Computed values

Calculations on O substituting for Cl (site 2 of 2) in Cu2SnCl6 (space group R3) (1 in 24) with r2SCAN+D3(BJ) yield a total magnetic moment per cell of 1 Bohr magnetons and a highest spin moment of any atom of 0.463 Bohr magnetons.

Calculations on an O-on-Cl substitution (O_Cl) (10-fold site) in SrBaCl4 (space group R-3m, no. 166) (substituted fraction x = 1/16) with DFT-PBEsol yield a total magnetic moment per cell of 1 Bohr magnetons and a highest spin moment of any atom of 0.870 Bohr magnetons.

Calculations on a neutral P vacancy (V_P) (site 1 of 2) in Sr4P2ClBr (space group P2/m, no. 10) (simulation box of 32 atoms) with DFT-HSE06 (remark: doubtful) yield a total magnetic moment per cell of 0.500 Bohr magnetons and a highest spin moment of any atom of 0.010 Bohr magnetons.

With DFT-HSE06, we obtain for a neutral interstitial Li atom (Li_i) in MnO2 (space group Pnnm, no. 58) (simulation box of 24 atoms) a total magnetic moment per cell of 0.101 Bohr magnetons and a highest spin moment of any atom of 2.897 Bohr magnetons.

With DFT-r2SCAN, we obtain for a Pb-on-Ag substitution (Pb_Ag) (site 2 of 2) in NbAg3Se2Te2 (space group Cmm2, no. 35) (substituted fraction x = 1/12) a total magnetic moment per cell of 1 Bohr magnetons and a highest spin moment of any atom of 0.263 Bohr magnetons.

With r2SCAN+D3(BJ)-ATM, we obtain for an Ir-on-Cd substitution (Ir_Cd) in wurtzite CdTe (substituted fraction x = 1/18) a total magnetic moment per cell of 3 Bohr magnetons and a highest spin moment of any atom of 1.508 Bohr magnetons.

With DFT (LDA), we obtain for a Bi-on-Ti substitution (Bi_Ti) in TiS (space group I41md, no. 109) (substituted fraction x = 1/18) (remark: doubtful) a total magnetic moment per cell of 0.002 Bohr magnetons and a highest spin moment of any atom of 0.000 Bohr magnetons.

With r2SCAN+D3(BJ), we obtain for Ge substituting for P (site 1 of 8) in In5Al3P8 (space group Cm) (1 in 16) (remark: doubtful: the moment doesn't fit the electron count, so bands are partly filled on this k-mesh) a total magnetic moment per cell of 0.556 Bohr magnetons and a highest spin moment of any atom of 0.142 Bohr magnetons.

Calculations on an Y-on-Ta substitution (Y_Ta) in Ta2O5 (space group Pmmn, no. 59) (doped with 12.5% yttrium) with DFT-r2SCAN (remark: doubtful: the moment doesn't fit the electron count, so bands are partly filled on this k-mesh) yield a total magnetic moment per cell of 0.625 Bohr magnetons and a highest spin moment of any atom of 0.706 Bohr magnetons.

Calculations on a Ta-on-Se substitution (Ta_Se) (site 2 of 2) in rhombohedral InSe (substituted fraction x = 1/14) with rVV10 (remark: doubtful: the moment doesn't fit the electron count, so bands are partly filled on this k-mesh) yield a total magnetic moment per cell of 0.750 Bohr magnetons and a highest spin moment of any atom of 0.256 Bohr magnetons.

With AM05, we obtain for Sb substituting for Te in MgCd3Te4 (space group P-43m) (1 in 16) (remark: doubtful) a total magnetic moment per cell of 0.474 Bohr magnetons and a highest spin moment of any atom of 0.135 Bohr magnetons.

Calculations on a neutral Al vacancy in zinc-blende AlAs (space group F-43m) (54-atom cell) with DFT-PBEsol (remark: doubtful: the moment doesn't fit the electron count, so bands are partly filled on this k-mesh) yield a total magnetic moment per cell of 1.25 Bohr magnetons and a highest spin moment of any atom of 0.091 Bohr magnetons.